Compound, System, Theory, Remark, "Core-level Zn 2p3/2 binding energy (from the vacuum level of the adsorbate-free surface, calibrated to one measured line) [eV]"
bare wurtzite ZnO(10-10), "surface Zn atom (bonded to 3 O, and to F of the adsorbate; 0.1 Å above the adsorbate-free surface's top heavy atom; Zn-O 1.96 to 2.09 Å, Zn-adsorbate F 1.90 Å) beside reacted NF3 (split into FN (on O) and 2 × F (on Zn)), coverage 0.75 per nm²", r²SCAN ΔSCF on r²SCAN+rVV10 geometries, "its lab check passed, but had no case like this; its calibration, in a metal, may not carry over; other products may be lower", 1026.83